{"formula": "aqueous NbO(OH)2-ONbO(OH)2 + F⁻ reaction (Nb–O cleavage, Nb2O5 cluster model)", "case": "plus 3 explicit H2O, etchant conc. 1 M, route beginning with attachment of the incoming group to the metal", "xc": "ωB97M-V/SMD//B3LYP-D4", "remark": "this method missed its lab check; the change with temperature is unreliable; rough, as its top isn't a saddle; the metal has fewer neighbors than in many solids, so may react far more easily than its film; the metal may hold too few waters; ωB97M-V's barriers on metals are below measured ones; forms with a further bridge, which can be much lower, were left out", "effective activation Gibbs energy at 80 °C (maximum rise above the lowest preceding minimum, reactants included) [kJ mol⁻¹]": 44.1, "lg(k/s⁻¹) per bond from Eyring theory at 80 °C and c(etchant) = 1 mol/L": 6.3}
{"formula": "Sr_Hf at the head-to-tail 90° (011) DW in o-HfO2 (Pca21)", "case": "twin variants related by b↔c under (a,c,b), charge q = -2, defect site (0, 0, 0) referred to the nonpolar parent cell, one defect for every 74 Å² of wall", "xc": "LDA on r2SCAN+rVV10 geometries", "remark": "not checked against measurements; the periodic cell distorts the wall's potential step; uncorrected for its images' field, which can attract the wall", "defect energy offset between the two domains, magnitude [eV]": 0.000}
{"formula": "SiC", "sg": "F-43m", "case": "uniaxial deformation normal to the (100) planes, Poisson effect suppressed", "xc": "DFT-PBEsol", "Cauchy stress at 1.2% tensile strain [GPa]": 4.67, "Cauchy stress at 3% tensile strain [GPa]": 11.5, "Cauchy stress at 6% tensile strain [GPa]": 22.5, "Cauchy stress at 9% tensile strain [GPa]": 33.0, "Cauchy stress at 12% tensile strain [GPa]": 42.8, "Cauchy stress at 15% tensile strain [GPa]": 51.9}
{"formula": "layered h-AlN (constrained flat) with 6.25 cat.% Ca and charge-compensating nitrogen vacancies (2.08% of N sites)", "case": "zero stress, one Al45Ca3N47 special quasirandom structure (SQS)", "xc": "DFT-PBEsol", "remark": "not checked against measurements", "energy difference from the wurtzite phase, E − E_wurtzite [meV per formula unit]": 147.3}
{"formula": "hydroxylated monoclinic HfO2(001), with 7.6 bridging OH per nm²", "case": "band of the antisymmetric Hf-O stretch of O bonded to three Hf (mixed with the symmetric Hf-O stretch of OH bonded to two Hf; the 3rd highest in wavenumber of 3 such; one mode per cell) at the reacting site after the step O-H* + HfCl4 → O-HfCl3* + HCl, 1.1 nm² cell", "xc": "r2SCAN+rVV10", "remark": "the product may have lower forms", "average interatomic distance in the bonds that stretch [angstrom]": 2.089, "Cartesian interatomic force constant along the bond [eV/Å²]": 6.3}
{"formula": "Mg substituting for Si at the (011) twin boundary in MnP-type NiSi", "case": "1.51 solute atoms per nm²", "xc": "PBEsol + Landauer transport", "remark": "the same calculation in r2SCAN missed its lab check on pure metals' clean boundaries; the solute hardly binds there; the solute's site lies off the boundary plane; may not be converged", "solute-induced increase in specific grain boundary resistance [fΩ m²]": 0.36, "RA product [fΩ m²]": 2.14, "average electron reflection coefficient [%]": 55.0, "area-normalised Landauer conductance, G/A [×10¹⁵ S/m²]": 0.2566}
{"formula": "GaN", "case": "cadmium-on-gallium substitution complexed with a phosphorus-on-nitrogen substitution, charge 0, spin 1/2, about Cs symmetry, nucleus: Ga with 3 N at 1.92 to 1.93 Å and 1 P at 2.23 Å, 2.23 Å from the atom with the most spin", "xc": "PBEsol on HSE06 geometries", "remark": "the isotropic part lacks core polarization", "⁶⁹Ga isotropic hyperfine coupling [MHz]": -35.0, "⁶⁹Ga anisotropic hyperfine parameter b (A∥ = a + 2b) [MHz]": 1.55}
{"formula": "a-InGaZnO (In:Ga:Zn = 5:1:6)", "case": "O atom (neighbours In at 2.11 Å (which has 5 O), In at 2.17 Å (5 O), In at 2.20 Å (5 O)), quenched structure 6, no defects, broadening of 1 eV, energy axis shifted so the ZnO peak matches experiment", "xc": "r2SCAN with half a core hole", "remark": "such values missed their lab check; a learned potential made the glass", "onset energy of the oxygen K-edge NEXAFS spectrum at the 0.25 Mb level [eV]": 530.95, "O K-edge absorption centroid position in the 528–548 eV window [eV]": 538.22, "photon energy of the 1st of 4 absorption maxima at the oxygen K edge [eV]": 532.9, "O K-edge absorption peak energy (2nd of 4 peaks) [eV]": 537.0, "position of the 3rd of 4 oxygen K-edge X-ray absorption peaks [eV]": 544.2, "4th peak energy in O K-XANES (of 4 peaks) [eV]": 547.2}
{"formula": "amorphous Ga-Zn-O with Ga:Zn = 5:1", "case": "Ga atom (bonded to 5 O; to 4 O without the defect; 2.81 Å from the defect) at interstitial H (charge +1; as a hydroxyl; nearest metals Ga at 2.3 Å, Ga at 2.8 Å, Ga at 2.9 Å, Zn at 2.9 Å and Ga at 3.1 Å)", "xc": "DFT (r2SCAN)", "remark": "not checked against measurements; a learned potential made the glass; without the cell's charged background, about 0.2 eV higher per unit of positive charge; with the core hole its sign may differ", "initial-state Ga 1s core-level binding energy shift relative to the Ga average in the defect-free film [eV]": -0.15, "Ga 1s binding energy shift without final-state effects, relative to the same atom in the absence of the defect [eV]": 0.03}
{"formula": "anatase (TiO2)", "case": "cobalt-on-titanium substitution, total magnetization (μB): 1 for q = 0, 2 for q = -1, metastable minimum for q = -1", "xc": "HSE06 + one-dimensional multiphonon theory", "remark": "the same atoms are lower as another defect; a lower electronic state was found; other routes probably dominate; depends on where the coupling is taken; such values missed their lab check badly, and real capture can be far faster", "electron trapping cross-section at 300 K, direct multiphonon mechanism, trap charge 0 before capture [cm²]": 5.4e-21, "electron trapping cross-section at 150 K, direct multiphonon mechanism, trap charge 0 before capture [cm²]": 3.6e-21, "electron trapping cross-section at 450 K, direct multiphonon mechanism, trap charge 0 before capture [cm²]": 1.2e-20, "electron capture coefficient C_n at 300 K by direct multiphonon capture, initial charge state 0 [cm³/s]": 6.8e-14, "activation energy of the electron capture cross-section near 300 K, charge state 0 [eV]": 0.04}
{"formula": "a-InGaZnO (In:Ga:Zn = 2:1:3)", "case": "In atom (bonded to 6 O; 3.57 Å from the defect) at interstitial H (charge +1; as a hydroxyl; nearest metals In at 2.5 Å, In at 2.6 Å, Ga at 2.6 Å, Zn at 2.7 Å and In at 2.7 Å)", "xc": "DFT (r2SCAN)", "remark": "such values missed their lab check, which had only other elements; a learned potential made the glass", "¹¹⁵In quadrupolar coupling constant C_Q [MHz]": 229, "quadrupolar asymmetry parameter η_Q": 0.32}
{"formula": "amorphous In-Zn-O with In:Zn = 5:1", "case": "O atom (bonded to 4 In; to 3 In without the defect; 3.18 Å from the defect) at an O vacancy (charge +2; the missing O was bonded to 3 In; nearest metals In at 1.9 Å, In at 2.1 Å, In at 3.0 Å, In at 3.6 Å and In at 3.7 Å)", "xc": "DFT (r2SCAN)", "remark": "not checked against measurements; a learned potential made the glass; includes a lasting rearrangement of the glass; without the cell's charged background, about 0.2 eV higher per unit of positive charge; with the core hole its sign may differ", "initial-state O 1s core-level binding energy shift relative to the O average in the defect-free film [eV]": 0.07, "O 1s binding energy shift without final-state effects, relative to the same atom in the absence of the defect [eV]": 0.12}
{"formula": "NbN", "sg": "P-6m2", "case": "Zn solute, element-rich limits at μ_i = μ_i(pure element) or where a vacancy formation energy reaches zero, other compounds neglected", "xc": "RPBE on r2SCAN geometries", "remark": "not checked against measurements", "equilibrium activation energy for diffusion by the interstitial mechanism, relative to its most stable site (Nb-rich limit) [eV]": 7.16, "equilibrium activation energy for diffusion by the interstitial mechanism, relative to its most stable site (N-rich limit) [eV]": 9.07}
{"formula": "Ti5Si3", "sg": "P63/mcm", "case": "K on Si's site, rich limits set by the pure elements or spontaneous vacancies, ignoring other compounds", "xc": "PBEsol on r2SCAN geometries", "remark": "not checked against measurements", "defect formation energy of dissolved K, Ti-rich chemical potentials, bulk K reference [eV]": 5.74, "defect formation energy of dissolved K, Si-rich chemical potentials, bulk K reference [eV]": 7.98}
{"formula": "amorphous Ga-Zn-O with Ga:Zn = 1:2", "case": "H atom (of a hydroxyl; nearest O at 0.984 and 1.71 Å; its O has Zn at 1.91 Å (which has 4 O), Zn at 1.96 Å (4 O)) at interstitial H (charge +1; as a hydroxyl; nearest metals Zn at 2.3 Å, Zn at 2.4 Å, Ga at 2.5 Å, Zn at 2.8 Å and Zn at 3.0 Å)", "xc": "DFT (r2SCAN)", "remark": "such values missed their lab check, which had only other elements; a learned potential made the glass", "²H NMR quadrupolar coupling parameter C_Q [MHz]": 0.230, "quadrupolar asymmetry parameter η_Q": 0.14}
{"formula": "indium segregated at the Cu(111)∥Al-terminated wz-AlN(0001) coincidence interface", "case": "area per solute 0.72 nm², supercell with 13:9 surface cells, rotation angle 13.9°, in-plane strains in AlN of -2.2% and -2.2%", "xc": "DFT (r2SCAN)", "remark": "this method missed its lab check; an idealized interface, with no sites tried inside the AlN; the conductor would break within itself first", "change in Griffith work of interfacial separation per solute atom (Rice-Wang, negative if embrittling), solute on the copper fracture surface [eV]": -1.00, "segregation-induced change in ideal work of fracture per unit area, solute ending up on the Cu fracture surface [J/m^2]": -0.22}
{"formula": "amorphous phase of InGaZnO4", "case": "reaction Zn-O + H2 → Zn-H + H-O of one molecule with one Zn-O bond, one 2.05 Å bond, chosen for its low-lying saddle point, between the attacked Zn (bonded to 4 O) and the leaving O (bonded to 2 Ga and 2 Zn, at 99°, 113° and 126° to the bond)", "xc": "PBE0-D3(BJ) on r2SCAN+rVV10 geometries", "remark": "the same calculation in r2SCAN+rVV10 missed its lab check on reaction energies; a learned potential made the glass; other bonds change too; the search is unsure in glasses with a metal; reducing the cations instead may be far more favourable", "energy change on reaction, starting from the free gas and the gas-free glass (negative when favoured) [eV]": 0.63}
{"formula": "Mo", "sg": "Im-3m", "case": "C-O interstitial pair, supercell of 108 sites, pair distance 3.81 Å, 1 shared host neighbour, C with 6 and O with 4 neighbouring Mo", "xc": "RPBE on rescaled r2SCAN geometries", "remark": "not checked against measurements; the interaction reaches far, so further shells and periodic images may matter", "E_bind (> 0 attractive, < 0 repulsive) [eV]": 0.341}
{"formula": "B-Nb2O5", "sg": "C2/c", "case": "Ag on Nb's site", "xc": "DFT (r2SCAN)", "QTAIM charge of the Ag atom with the defect in the +6 charge state [e]": 1.32, "QTAIM charge of the Ag atom with the defect in the +5 charge state [e]": 1.30, "QTAIM charge of the Ag atom with the defect in the +3 charge state [e]": 1.36, "QTAIM charge of the Ag atom with the defect in the -3 charge state [e]": 1.17, "QTAIM charge of the Ag atom with the defect in the -4 charge state [e]": 0.86}
{"formula": "Si–N bond breaking mediated by two HF in the SiCN model compound Si(CH3)(NH2)2-NHSiH3 in water", "case": "3 additional explicit water molecules, 1 M preassociated etchant, associative pathway", "xc": "ωB97M-V/C-PCM//B3LYP-D4", "remark": "this method missed its lab check", "Gibbs free energy of the reactant complex relative to the separated reactants at 25 °C [kJ mol⁻¹]": 15.3, "ΔG for forming the first intermediate, an adduct, from the separate reactants at 25 °C [kJ mol⁻¹]": -33.1, "ΔG(IM2) relative to isolated reactants (adduct, T = 25 °C) [kJ mol⁻¹]": -56.8, "ΔG(isolated reactants → TS3) at 25 °C with the Si-F bond forming in TS3 [kJ mol⁻¹]": -35.6, "Gibbs free energy of the third intermediate (adduct) relative to the separated reactants at 25 °C [kJ mol⁻¹]": -74.1, "ΔG(isolated reactants → H-transfer TS4) at 25 °C [kJ mol⁻¹]": -49.7}
{"formula": "(CH3)2NNH2 adsorbed on C2H5-precovered Ru(0001) with 4.9 C2H5 per nm²", "case": "A = 1.02 nm²", "xc": "rev-vdW-DF2", "remark": "the layer has a lower arrangement that the search missed; the search may have missed a lower arrangement of the layer", "shortest N-Ru distance (adsorbate N, surface Ru) [angstrom]": 2.23, "length of the longest C-N bond within the adsorbed species [angstrom]": 1.46, "internal N-N bond length of the adsorbate [angstrom]": 1.45}
{"formula": "aqueous binding of C4H4O6²⁻ to [VO(H2O)5]²⁺ yielding [VO(C4H4O6)(H2O)3] + 2 H2O", "case": "ligand, in any protonation state: L-tartrate", "xc": "r2SCAN-D4/SMD//B3LYP-D4 with 12 explicit outer waters", "remark": "the same calculation in ωB97M-V/SMD missed its lab check; the method's mean absolute error on like measurements is 2.9 log units; a structure keeps a stray imaginary mode", "base-10 logarithm of the binding constant K at 25 °C": 10.2}
{"formula": "bare (001) surface of monoclinic ZrO2", "case": "etch step PF3(g) → F (on 2 Zr) + PF2 (on 1 O and 1 Zr), with the surface's Zr-O parted (PF3 breaking its P-F bond), cell area 1.07 nm²", "xc": "r2SCAN+rVV10", "remark": "the surface is metastable, as it has a lower form", "fluorine-phosphorus distance in the transition-state geometry, for the bond that breaks [angstrom]": 1.81, "ν_imag of the transition state (lower bound) [1/cm]": 75}
{"formula": "shorted FeCAP made of (111)-oriented Pca21 ZrO2 and Ru(0001) electrodes", "case": "6 cation planes thick, hcp Ru strained to fit the film, abrupt single-domain model, polarization counted from cubic fluorite, with 1/2 O removed and 1/2 F added for each outermost cation at its top interface, polarized toward the top interface, at the interface that the polarization points away from", "xc": "r2SCAN+rVV10", "remark": "not checked against measurements", "out-of-plane separation Δz between the film's outermost cations and the electrode's terminating plane [angstrom]": 2.88, "electrode rumpling (first atomic layer) [angstrom]": 0.16, "net charge of the nearer electrode half by Bader partitioning, normalised to interface area [e/nm²]": 1.37, "average Bader charge of the film's outermost O atoms [e]": -1.25, "signed distance from the film's outermost cation plane to its outermost oxygen atom (outward positive) [angstrom]": 0.98}